{"formula": "adsorbate-free Ir (111) facet", "case": "C atom (in C8H13Pt; bonded to H, 2 C and Pt; one of 2 alike) of the adsorbed product of the step Pt(MeCp)Me3 → Pt(MeCp)Me2* + Me*, coverage = 0.98/nm2", "xc": "RPBE ΔSCF on r2SCAN+rVV10 geometries", "remark": "not checked against measurements; the product may have lower forms", "core-level C 1s binding-energy shift (relative to C bonded to H, 2 C and Pt in gaseous Pt(MeCp)Me3, 1.43, 1.43 and 2.33 Å from its heavy neighbours, after adding the adsorbate-free surface's work function) [eV]": -0.49}
{"formula": "bare (0001) surface of α-Al2O3", "case": "C atom (bonded to 2 H, C and S) of intact adsorbed EtSH, coverage = 0.73/nm2", "xc": "r2SCAN ΔSCF on r2SCAN+rVV10 geometries", "remark": "not checked against measurements", "core-level C 1s binding-energy shift (relative to C bonded to 2 H, C and S in gaseous EtSH) [eV]": -0.24, "initial-state part of the C 1s shift (relative to C bonded to 2 H, C and S in gaseous EtSH) [eV]": 0.76, "final-state (screening) part of the C 1s shift (relative to C bonded to 2 H, C and S in gaseous EtSH) [eV]": -1.00}
{"formula": "bare (110) face of RuAl", "case": "C atom (bonded to 3 H and N; C-N 1.44 Å; one of 2 alike) of intact adsorbed Ti(NMe2)4, coverage = 1.00/nm2", "xc": "PBEsol ΔSCF on r2SCAN+rVV10 geometries", "remark": "not checked against measurements", "Fermi-referenced C 1s BE plus the adsorbate-free surface's work function, minus the 1s BE of carbon bonded to 3 H and N in gas-phase TDMAT [eV]": -0.55}
{"formula": "hydroxylated m-HfO2(-111) with terminal and bridging OH coverages of 2.3 and 2.3 nm⁻²", "case": "C atom (in C8H13HfO; bonded to 3 H and C) of the adsorbed product of the step O-H* + Hf(MeCp)2Me(OMe) → O-Hf(MeCp)Me(OMe)* + MeCpH, coverage = 0.76/nm2", "xc": "HSE06 ΔSCF on r2SCAN+rVV10 geometries", "remark": "not checked against measurements; the product may have lower forms", "core-level C 1s binding-energy shift (relative to C bonded to 3 H and C in gaseous Hf(MeCp)2Me(OMe)) [eV]": -0.26}
{"formula": "bare Ru(0001)", "case": "C atom (in C2H3O; bonded to O and C, and to Ru of the surface) of reacted MeCHO (split into C2H3O (on Ru) and H (on Ru)), coverage 0.99 per nm²", "xc": "RPBE ΔSCF on r2SCAN+rVV10 geometries", "remark": "not checked against measurements; other products may be lower", "core-level C 1s binding-energy shift (relative to C bonded to H, O and C in gaseous MeCHO, after adding the adsorbate-free surface's work function) [eV]": -3.87}
{"formula": "OH-terminated α-cristobalite SiO2(101) bearing 4.9 single Si–OH groups per square nanometer", "case": "C atom (in C12H15HfO; bonded to 3 C and Hf; one of 2 alike) of the adsorbed product of the step O-Hf(MeCp)2(OMe)* + H2O → O-Hf(MeCp)2(OH)* + MeOH (earlier: Hf(MeCp)2Me(OMe) binds at O-H and loses Me as CH4), coverage = 0.61/nm2", "xc": "r2SCAN ΔSCF on r2SCAN+rVV10 geometries", "remark": "not checked against measurements; the product may have lower forms", "core-level C 1s binding-energy shift (relative to C bonded to 3 C and Hf in gaseous Hf(MeCp)2Me(OMe)) [eV]": 0.52, "initial-state part of the C 1s shift (relative to C bonded to 3 C and Hf in gaseous Hf(MeCp)2Me(OMe)) [eV]": 1.04, "final-state (screening) part of the C 1s shift (relative to C bonded to 3 C and Hf in gaseous Hf(MeCp)2Me(OMe)) [eV]": -0.52}
{"formula": "clean NiSi(010) (Pnma setting, b the shortest axis)", "case": "C atom (in C4H10AlO; bonded to H, O and 2 C) of reacted AlMe2(OiPr) (split into C4H10AlO (on Ni and Si) and CH3 (on Si)), coverage = 0.44/nm2", "xc": "PBEsol ΔSCF on r2SCAN+rVV10 geometries", "remark": "not checked against measurements; the thin slab distorts; the surface is metastable, as it has a lower form; other products may be lower", "core-level C 1s binding-energy shift (relative to C bonded to H, O and 2 C in gaseous AlMe2(OiPr), after adding the adsorbate-free surface's work function) [eV]": -0.42}
{"formula": "(3NH2 + NH3)/AlN(0001) with one adsorbate on each top-layer Al", "case": "C atom (in C2H3O2, which has no bond to the surface; bonded to 2 O and C) of reacted acetic acid (split into C2H3O2 (with no bond to the surface) and H (on N)), coverage = 1.00/nm2", "xc": "PBEsol ΔSCF on r2SCAN+rVV10 geometries", "remark": "not checked against measurements; the slab has an unscreened polarization field; other products may be lower", "C 1s core-level shift with respect to C bound to 2 O and another C in gaseous AcOH [eV]": -3.59}